First-principles data

- a-InGaZnO₄ at a low density of 4.75 g/cm³, H atom (neighbours Ga at 1.61 Å (which has 3 O), Ga at 1.91 Å (4 O); nearest O at 2.31 and 2.47 Å) at an O vacancy with one H 4.1 Å away (charge 0; as H on metal; the missing O was bonded to 1 In and 2 Ga; the metals nearest to the vacant site are In at 1.7 Å, Ga at 2.3 Å, Zn at 2.3 Å, Zn at 3.8 Å and Ga at 3.8 Å): r2SCAN meta-GGA (remark: not checked against measurements; a learned potential made the glass; this form is never the stable one in HSE06) isotropic ¹H HFCC 13.8 MHz, weakest principal hyperfine coupling to the hydrogen-1 nucleus 12.4 MHz, middle eigenvalue of the ¹H hyperfine matrix (ordered by magnitude) 13.4 MHz, principal value of A(¹H) with the largest magnitude 15.8 MHz
- a-In-Zn-O (cation ratio In:Zn = 1:5), O atom (neighbours Zn at 1.92 Å (which has 4 O), Zn at 2.01 Å (4 O), Zn at 2.07 Å (4 O), Zn at 2.12 Å (5 O)), defect-free, quenched sample 6, 1 eV broadening, energy scale calibrated to ZnO's measured peak: r²SCAN with a full core hole (remark: not checked against measurements; a learned potential made the glass) O K-edge absorption cross section at the 1st of 3 peaks 1.26 Mb, O K-edge XAS peak cross-section (peak 2 of 3) 0.62 Mb, photoabsorption cross-section σ at the 3rd of 3 O K-edge peaks 0.47 Mb
- intermediate in the aqueous HF/H₃O⁺ etching of InN, modelled as In-N bond cleavage in the In(NH₂)₂(NH₃)-NHIn(NH₂)₂(NH₃) cluster, 3 further explicit waters, etchant at 1 mol/L, its parts already together, a path on which the metal first binds the new group; at this point: with the bond whole and a new group other than water on the metal: ωB97M-V/SMD//B3LYP-D4 Wiberg bond order between the central In and the leaving N 0.45, central In atomic charge (IAO) 1.53 e, intrinsic atomic orbital (IAO) charge of the departing nitrogen -1.00 e
- the reaction 2 Ni(dmap)2(g) + 7 Al(CH3CH(CH2)CH3)3(g) → Ni2Al3(s) + 4 Al(CH3CH(CH2)CH3)2(dmap)(g) + 13 CH3C(CH2)CH3(g) + 13/2 H2(g), dmap: 1-dimethylamino-2-propoxide: optB88-vdW//rev-vdW-DF2 (remark: this method missed its lab check, putting depositions too far uphill) reaction energy from total electronic energies -1.97 eV, reaction free energy ΔG(T = 200 °C, p_i = 1 bar for each gas) -13.70 eV, reaction free energy ΔG(T = 300 °C, p_i = 1 bar for each gas) -15.77 eV, reaction free energy ΔG(T = 400 °C, p_i = 1 bar for each gas) -17.85 eV
- adsorbed CCHCHCHC on Ir(111) with preadsorbed O at 5.8 atoms/nm², 1.03 nm² cell: rev-vdW-DF2 (remark: this method missed its lab check on clean surfaces; the layer rearranges into a higher form than its reference, and a lower one may exist) ΔE_form (ref. CH₄(g) and H₂(g)) 5.45 eV, change in adsorption energy relative to the clean surface (positive = weaker binding) 1.11 eV
- elementary step CH₃C(CH₂)N* → CH₃CN* + CH₂* over the Si termination of CoSi₂(111) covered by an additional 16.1 Si atoms per nm², 1.12 nm² cell: rev-vdW-DF2 (remark: this method missed its lab check on clean surfaces' barriers) activation barrier relative to the adsorbed reactant 1.89 eV, reverse barrier height, E_b,rev, from products at infinite separation on the surface 0.54 eV, ΔΔE_TS (covered − clean, each vs. gas phase) 0.69 eV
- Sb occupying an interfacial Si site in the coincidence-matched Si-terminated CoSi₂(111)/Ta-terminated WC-type TaN(0001) heterostructure, one solute atom per 0.86 nm², matched at 7:12 surface cells, rotated by 10.9°, TaN strained by -2.2% and -2.2%: GGA-PBEsol (remark: not checked against measurements; an idealized interface, with no sites tried inside the TaN) minimum segregation energy over all sites, relative to a substitutional site in bulk CoSi₂ (negative if bound) -0.27 eV
- intermetallic Lu₂Ni₂In (Cmmm), with the a axis shorter than b: r²SCAN with spin–orbit coupling (remark: not checked against measurements) square of the intraband plasma energy along the a axis 29.5 eV², ħ²ω_p² (Drude, E ∥ b) 8.24 eV², (ħω_p,c)² 27.6 eV²
- SiO2 (P42/mnm), cleavage on the (001) plane, rutile-type structure, cut between atomic planes 1.33 Å apart, with Si and O outermost on both sides: r2SCAN meta-GGA (remark: not checked against measurements) unrelaxed work of separation (both surfaces combined) 9.62 J/m^2, theoretical cohesive strength for rigid-block separation 78.4 GPa, separation δ at maximum traction 0.45 Å, rigid W_sep per broken bond 2.63 eV
- Si at the Σ19 (116)[1-10] symmetric tilt grain boundary in bcc W, one solute atom per 0.62 nm²: r2SCAN meta-GGA (remark: not checked against measurements) FS segregation energy with the solute staying at the site exposed by cleavage, substitutional site in bulk W as zero (negative = bound) -2.67 eV
- hydroxylated monoclinic HfO2(-111), with 2.3 terminal OH and 2.3 bridging OH per nm², surface Hf atom (bonded to 6 O, and to F of the adsorbate; 1.6 Å below the adsorbate-free surface's top heavy atom) beside intact adsorbed SiMe3F, coverage 0.76 per nm²: r²SCAN ΔSCF on r²SCAN+rVV10 geometries (remark: its lab check passed, but had no case like this; at best metastable, as a reacted form is lower; less sure for a transition metal in a compound) Hf 4f7/2 relative binding energy (substrate line set to zero) 0.36 eV, Hf 4f7/2 CLS in the initial-state approximation, relative to the substrate peak 0.23 eV, screening component of the substrate-referenced hafnium 4f7/2 binding-energy shift 0.13 eV
- otherwise clean GaN(101̄0) surface, reaction H2(g) + C2H5* → H* + C2H6(g) (exchange with a surface group; the molecule's H atom bonds to the surface group's C atom, and the rest of the molecule stays on the surface) at a surface Ga atom, a neighbouring N bears H, 1.32 nm² cell: r²SCAN+rVV10 Bader charge of the reacting Ga atom at the transition state 1.63 e, Bader charge of the reacting C atom at the transition state -0.39 e
- hexagonal lanthanum oxide, Y-on-La substitution (YLa), charge +1, spin 1/2, about C1 symmetry, nucleus: La with 7 O at 2.32 to 2.78 Å, 2.78 Å from the atom with the most spin: r²SCAN on HSE06 geometries (remark: the isotropic part lacks core polarization) A_iso(¹³⁹La) -16.3 MHz, b(¹³⁹La) (A∥ = a_iso + 2b) 1.83 MHz
- bulk crystalline InF₃ (R-3c), etch reaction InF3(s) + 2 CH3CN(g) → InF3(CH3CN)2(g): r²SCAN+rVV10 energy change of the overall reaction per etched atom 1.82 eV
- reaction AlI* → Al* + I* on Al-terminated Al3Ta(110) precovered with 17.2 Al per nm², 1.4 nm² cell: harmonic transition-state theory on r²SCAN+rVV10//rev-vdW-DF2 (remark: the same calculation in rev-vdW-DF2 missed its lab check on clean surfaces' barriers; the surface itself rearranges) log10 of the rate constant of the forward reaction in s⁻¹ at 200 °C 4.4, log10 of the rate constant of the forward reaction in s⁻¹ at 300 °C 5.8, log10 of the rate constant of the forward reaction in s⁻¹ at 400 °C 6.8, log10 of the reverse rate coefficient in s⁻¹ per surface site at 300 °C, for unit coverages of the reacting species 7.6, log10 of the reactive uptake coefficient per gas-surface collision at T = 300 °C 0.0
- a-In–Ga–Zn–O with cation ratio In:Ga:Zn = 2:3:1, Ga atom (bonded to 5 O; 3.66 Å from the defect) at interstitial H (charge -1; as H on metal; nearest metals Ga at 1.5 Å, Ga at 2.4 Å, Ga at 2.8 Å, Ga at 3.1 Å and Ga at 3.3 Å): HSE06 on r²SCAN geometries (remark: such values missed their lab check; a learned potential made the glass; usually not the lowest form at this charge; includes a lasting rearrangement of the glass) ⁷¹Ga QCC (C_Q) 13.9 MHz
- cleavage of the Si-H bond of SiH(GeH₃)₂-H (a cluster model of SiGe) by OH⁻ with N(CH₃)₄⁺ in aqueous solution, 3 further explicit waters, etchant at 1 mol/L, its parts already together, an alternative to the lowest path found, associative path: ωB97M-V/C-PCM//B3LYP-D4 (remark: this method missed its lab check) Gibbs free energy barrier at 25 °C (largest rise from the reactants or any preceding minimum) 78.3 kJ/mol
- protolysis reaction InF₃(g) + CH₃C(O)OH(g) → In(CH₃C(O)O)F₂(g) + HF(g): transition-state theory with Eckart tunneling on ωB97M-V//ωB97X-D3(BJ) (remark: this method missed its lab check on rates; in ωB97M-V at 300 °C it's limited by collisions, so only an upper bound; overstated, as the saddle lies below the reactants) log₁₀ of the rate coefficient in cm³ molecule⁻¹ s⁻¹ at 100 °C in the high-pressure limit -9.5, log₁₀ of the rate coefficient in cm³ molecule⁻¹ s⁻¹ at 200 °C in the high-pressure limit -9.4, log₁₀ of the rate coefficient in cm³ molecule⁻¹ s⁻¹ at 300 °C in the high-pressure limit -9.4, log₁₀ of the rate coefficient in cm³ molecule⁻¹ s⁻¹ at 400 °C in the high-pressure limit -9.4
- regular As–As bond carrying 2 additional F atoms, near the Al₂O₃/As-terminated In₀.₅Ga₀.₅As(001) interface, 1.2 Å into the In0.5Ga0.5As from interface 1, the upper As-terminated (001) face of In0.5Ga0.5As against Al2O3: TASK (remark: one site in one model; one charge is only metastable; the passivant doesn't stay bonded at the defect; the defect moves or rebonds away from this site; includes a wider rearrangement of the stack; the same calculation in HSE06 missed its lab check) E_t − E_v (+2/0), In₀.₅Ga₀.₅As -0.17 eV, E_t − E_v (+1/0), In₀.₅Ga₀.₅As -0.83 eV, E_t − E_v (0/-1), In₀.₅Ga₀.₅As 0.86 eV, E_t − E_v (-1/-2), In₀.₅Ga₀.₅As -0.07 eV
- individual Mn atom on the (100) surface of Rh: r²SCAN+rVV10 shortest interatomic distance to Rh at the equilibrium adsorption site (lowest in energy) 2.56 Å, adatom z coordinate at its ground-state site, with the clean surface's topmost atom at z = 0 1.73 Å, Bader charge at the most stable site 0.73 e, abs(m_s) of the adatom from Hirshfeld partitioning, lowest-energy adsorption site 4.48 Bohr magnetons
- free-standing (112) slab of tetragonal (P42/nmc) Hf₀.₅Zr₀.₅O₂ with 8 cation layers, indexed on a 3.6 × 3.6 × 5.2 Å cell, Hf and Zr in alternate planes, with 3 HCl taken up on each face per 37 Å² cell: r²SCAN on r²SCAN+rVV10 geometries (remark: not checked against measurements; it may have no barrier to the lower form; sensitive to the arrangement of H; only metastable) abs(E_vac(top face) − E_vac(bottom face)) 0.15 eV
- aluminum nitride, Pd-on-Al substitution (PdAl), charge +1, spin 1, about C3v symmetry, nucleus: Al with 4 N at 1.87 to 1.91 Å, 3.02 Å from the atom with the most spin, mean of 3 alike: HSE06 hybrid DFT (remark: the isotropic part lacks core polarization) ²⁷Al isotropic hyperfine coupling constant -5.03 MHz, ²⁷Al anisotropic hyperfine constant b (A∥ = a + 2b) 0.32 MHz
- anatase titanium dioxide (I4₁/amd), Ni-on-Ti substitution (NiTi), charge +2, spin 1, about C2 symmetry, nucleus: Ni with 6 O at 1.84 to 1.86 Å, part of the defect, 1.84 Å from the atom with the most spin: HSE06 hybrid DFT (remark: a lower, rearranged state exists) Voronoi atomic spin population ρ 0.003 electrons, s-orbital spin population in the atom's PAW sphere -0.005 electrons, net p-electron spin within the atom's projector augmented-wave sphere -0.009 electrons, d-orbital spin population in the atom's PAW sphere 0.010 electrons
- dicobalt hexacarbonyl tert-butylacetylene adsorbed on bare Si0.5Ge0.5(100), with buckled dimers (p(2×2)), coverage 0.41 per nm², intact: HSE06-D3//r²SCAN+rVV10 (remark: the same calculation in r2SCAN+rVV10 missed its lab check; partly dissociated, with a bond stretched by over 18%; one random arrangement of the alloy) adsorption energy, negative when adsorption is favourable -3.05 eV